elementary step SiH3CH3* + * → SiH2CH3* + H* on Mo3Si(110) with Si termination / RPBE//rev-vdW-DF2 (remark: not checked against measurements) / reaction energy (each species adsorbed separately) 0.09 eV